Computed values

At the HSE06 hybrid DFT level, interstitial F in bixbyite In2O3 (Ia-3) (remark: the guest may have taken a host atom's site) shows a shortest F–In separation, defect charge +1 of 2.23 Å.